Computed values

Crystal & Space group & System & Functional & Remark & Result \\
\hline
PdYAs & Pnma & (100)-oriented surface, 6.9 Å thick layer & HISS+SOC & doubtful: it includes the strain energy of another functional's geometry & specific surface energy 1.45 J/m2 \\
V2Nb2C3 & C2/m & (001)-oriented surface, 14.9 Å thick layer & PBEsol & - & mean density of states in a window of roughly ±0.2 eV centred on EF 0.566 states/eV per atom \\